We ran BEEF-vdW on rev-vdW-DF2 geometries on an ordered monolayer of the alkyne C14H26 (R-C≡CH → RCC* + ½ H2, R = dodecyl) on bare (100)-oriented copper surface (areal density 4.51 nm⁻², 2-molecule supercell) (remark: this kind of calculation missed its lab check; such changes were mostly too negative) and found that its change in work function on coating is -1.62 eV.
When an ordered monolayer of the thiol C6H6S (R-SH → RS* + H*, R = phenyl, H* on a surface anion) on bare α-Al2O3(0001) (5.11 molecules per nm², 2 per cell) is calculated with BEEF-vdW on rev-vdW-DF2 geometries (remark: this kind of calculation missed its lab check; such changes were mostly too negative), the change in work function on coating (the step in the vacuum level, with no band bending) is 0.64 eV.
We ran BEEF-vdW on rev-vdW-DF2 geometries on an ordered monolayer of the thiol C10H5F17S (R-SH → RS* + H*, R = 1H,1H,2H,2H-perfluorodecyl, H* on a surface anion) on HfO2(001) (monoclinic, clean surface) (areal density 2.53 nm⁻², 2-molecule supercell) (remark: this kind of calculation missed its lab check; such changes were mostly too negative) and found that its change in work function on coating (the step in the vacuum level, with no band bending) is 0.09 eV.
When an ordered monolayer of the thiol C6H6S (R-SH → RS* + ½ H2, R = phenyl) on uncoated TiN(100) substrate (areal density 3.2 nm⁻², 2-molecule supercell) is calculated with optB88-vdW on rev-vdW-DF2 geometries (remark: this kind of calculation missed its lab check; such changes were mostly too negative; noisy by about 0.05 eV), the change in work function on coating is 1.04 eV.
We ran optB88-vdW on rev-vdW-DF2 geometries on an ordered monolayer of the carboxylic acid C19H38O2 (R-COOH → RCOO* + ½ H2, R = octadecyl) on bare (110)-oriented tungsten surface (areal density 3.54 nm⁻², 1-molecule supercell) (remark: this kind of calculation missed its lab check; such changes were mostly too negative; noisy by about 0.05 eV; a carboxylate has bent over, and binds through its carbon too) and found that its change in work function on coating is -1.04 eV.
When an ordered monolayer of the alkyne C8H6 (R-C≡CH → RCC* + ½ H2, R = phenyl) on bare Ru(0001) (3.97 molecules per nm², 2 per cell) is calculated with optB88-vdW on rev-vdW-DF2 geometries (remark: this kind of calculation missed its lab check; such changes were mostly too negative; noisy by about 0.05 eV), the change in work function on coating is -1.19 eV.
When an ordered monolayer of the phosphonic acid C12H27O3P (R-PO(OH)2 → RPO3* + H2, R = dodecyl) on bare (110)-oriented molybdenum surface (areal density 4.77 nm⁻², 1-molecule supercell) is calculated with rev-vdW-DF2 (remark: this kind of calculation missed its lab check; such changes were mostly too negative), the change in work function on coating is -1.32 eV.
When an ordered monolayer of the aminosilane C16H21NSi (O-H* + R-SiMe2(NMe2) → O-SiMe2R* + HNMe2, R = biphenyl-4-yl) on SiO2(0001) (α-quartz, 9.7 geminal SiOH/nm²) (areal density 1.95 nm⁻², 2-molecule supercell) is calculated with optB88-vdW on rev-vdW-DF2 geometries (remark: this kind of calculation missed its lab check; such changes were mostly too negative), the change in work function on coating (the step in the vacuum level, with no band bending) is -0.79 eV.
We ran BEEF-vdW on rev-vdW-DF2 geometries on an ordered monolayer of the carboxylic acid C19H38O2 (R-COOH → RCOO* + H*, R = octadecyl, H* on a surface anion) on ZrO2(-111) (monoclinic, clean surface) (areal density 2.25 nm⁻², 1-molecule supercell) (remark: this kind of calculation missed its lab check; such changes were mostly too negative) and found that its change in work function on coating (the step in the vacuum level, with no band bending) is -1.13 eV.
We ran r2SCAN+rVV10 on rev-vdW-DF2 geometries on an ordered monolayer of the phosphonic acid C12H27O3P (R-PO(OH)2 → RPO3* + H2, R = dodecyl) on bare Co(0001) (3.81 molecules per nm², 1 per cell) (remark: this kind of calculation missed its lab check; such changes were mostly too negative) and found that its change in work function on coating is -0.81 eV.
We ran rev-vdW-DF2 on an ordered monolayer of the amine C10H6F17N (R-NH2 → RNH2*, R = 1H,1H,2H,2H-perfluorodecyl) on bare anatase TiO2(101) (2.07 molecules per nm², 2 per cell) (remark: this kind of calculation missed its lab check; such changes were mostly too negative) and found that its change in work function on coating (the step in the vacuum level, with no band bending) is -1.22 eV.
We ran optB88-vdW on rev-vdW-DF2 geometries on an ordered monolayer of the carboxylic acid C13H10O2 (R-COOH → RCOO* + H*, R = biphenyl-4-yl, H* on a surface anion) on WO3(001) (monoclinic, clean surface) (areal density 1.84 nm⁻², 1-molecule supercell) (remark: this kind of calculation missed its lab check; such changes were mostly too negative; protons moved, so the layer isn't quite the equation's product) and found that its change in work function on coating (the step in the vacuum level, with no band bending) is -1.57 eV.